DFT results

compound & symmetry & case & theory & remark & result \\
\hline
trigonal GeMg$_2$O$_4$ & #164 & +0.5% biaxial strain in the (0001) plane & GGA-PBE & - & ΔE vs. the undeformed cell 0.247 meV per atom; average in-plane stress (σ$_{xx}$ + σ$_{yy}$)/2 (tensile > 0) 1.035 GPa \\
monoclinic ordered Si$_{0.5}$Ge$_{0.5}$ & #8 & +1.5% shear strain between [001] and [010] & GGA-PBEsol & - & ΔE vs. the undeformed cell 0.649 meV per atom; tangential stress 0.636 GPa \\
orthorhombic AgAu$_2$CuNa$_{12}$O$_8$ & #38 & -1% biaxial strain in the (001) plane & PET-OMat-S (machine-learned potential) & - & ΔE vs. the undeformed cell 1.085 meV per atom; average in-plane stress (σ$_{xx}$ + σ$_{yy}$)/2 (tensile > 0) -0.954 GPa \\
Li2TaNbO6 & R-3 & -2% biaxial strain in the (10-10) plane & MACE-MPA-0 (machine-learned potential) & - & ΔE vs. the undeformed cell 8.352 meV per atom; average in-plane stress (σ$_{xx}$ + σ$_{yy}$)/2 (tensile > 0) -6.132 GPa \\
SnSiO4 & Pmn21 & +1.5% biaxial strain in the (100) plane, other dimensions held & GGA-PBEsol & - & ΔE vs. the undeformed cell 6.222 meV per atom; average in-plane stress (σ$_{xx}$ + σ$_{yy}$)/2 (tensile > 0) 6.938 GPa \\
BiSbS2 & P3m1 & +3.6% biaxial strain in the (0001) plane & PBE+D3(BJ) & - & ΔE vs. the undeformed cell 17.74 meV per atom; average in-plane stress (σ$_{xx}$ + σ$_{yy}$)/2 (tensile > 0) 3.038 GPa \\
trigonal AlGa$_2$Sb$_3$ & #156 & -0.8% biaxial strain in the (0001) plane & GGA-PBE & - & ΔE vs. the undeformed cell 1.472 meV per atom; average in-plane stress (σ$_{xx}$ + σ$_{yy}$)/2 (tensile > 0) -0.935 GPa \\
monoclinic PbSnZn$_2$ & #6 & +1% biaxial strain in the (001) plane & MACE-MPA-0 (machine-learned potential) & doubtful & ΔE vs. the undeformed cell 0.605 meV per atom; average in-plane stress (σ$_{xx}$ + σ$_{yy}$)/2 (tensile > 0) 0.399 GPa \\
GaHg & P213 & -2% uniaxial strain along [001] & GGA-PBE & doubtful & ΔE vs. the undeformed cell -1.037 meV per atom \\
rhombohedral CHfN$_4$Zr$_4$ & #166 & +4.5% uniaxial strain along [0001], other dimensions held & PET-OMAD-S (machine-learned potential) & - & ΔE vs. the undeformed cell 26.72 meV per atom; uniaxial stress σ (positive in tension) 15.35 GPa \\
Cu3SbSe4 & I-42m & +3% biaxial strain in the (001) plane, other dimensions held & PET-OMAD-S (machine-learned potential) & - & ΔE vs. the undeformed cell 16.31 meV per atom; average in-plane stress (σ$_{xx}$ + σ$_{yy}$)/2 (tensile > 0) 3.656 GPa \\
tetragonal Co$_3$Fe & #123 & +2% biaxial strain in the (001) plane & MEAM (force field) & - & ΔE vs. the undeformed cell 9.475 meV per atom; average in-plane stress (σ$_{xx}$ + σ$_{yy}$)/2 (tensile > 0) 2.191 GPa \\
trigonal ordered CuIn$_{0.5}$Ga$_{0.5}$O$_2$ & #164 & -2.4% biaxial strain in the (0001) plane & MACE-MPA-0 (machine-learned potential) & - & ΔE vs. the undeformed cell 10.01 meV per atom; average in-plane stress (σ$_{xx}$ + σ$_{yy}$)/2 (tensile > 0) -5.198 GPa \\
Pb2Sn2S2TeSe & Pmm2 & +3% biaxial strain in the (001) plane & GGA-PBE & - & ΔE vs. the undeformed cell 11.70 meV per atom; average in-plane stress (σ$_{xx}$ + σ$_{yy}$)/2 (tensile > 0) 2.027 GPa \\
KMgScN2 & P-4m2 & +1.6% uniaxial strain along [001] & AM05 & - & ΔE vs. the undeformed cell 1.098 meV per atom; uniaxial stress σ (positive in tension) 1.107 GPa \\
high tridymite (O$_2$Si) & - & -3% biaxial strain in the (11-20) plane & non-SCC DFTB (tight binding) & - & ΔE vs. the undeformed cell 21.30 meV per atom; average in-plane stress (σ$_{xx}$ + σ$_{yy}$)/2 (tensile > 0) -6.857 GPa \\